First-principles data

| Crystal | Symmetry | System | Method | Work function [eV] |
|---|---|---|---|---|
| Pt4AuCu(110) | P4/mmm | t_film = 9.8 Å | DFT (r2SCAN) | 5.51 |